DFT results

SiCl$_2$* dissociation into SiCl* and Cl* on Si-terminated C54 TiSi$_2$(111) with 17.6 Si adatoms per nm² (surface cell area 1.36 nm²) was studied in r2SCAN+rVV10//rev-vdW-DF2 (remark: the same calculation in rev-vdW-DF2 missed its lab check on clean surfaces' barriers; the layer has a lower arrangement that the search missed; the surface itself rearranges; the layer rearranges into a lower form than its reference; the search may have missed a lower arrangement of the layer), where its transition-state energy relative to the gas-phase reactant equals -2.25 eV and its transition-state energy relative to that on the clean surface, both referenced to the gas phase equals -0.65 eV.